formula, case, functional, remark, solution energy (taking up monoclinic ZrO2 and giving off monoclinic HfO2) [eV per Zr], magnitude of the change in the vacuum-level step ΔE_vac due to doping [eV]
isolated slab with 6 metal-atom layers built from bulk P42/nmc HfO2 in the (101) orientation, "indexed on a 3.6 × 3.6 × 5.2 Å cell, bare, doped with 1 Zr for Hf per 45 Å² cell, dopants in the middle layers", PBEsol on r2SCAN+rVV10 geometries, not checked against measurements; the doped film is only metastable, -0.052, 0.00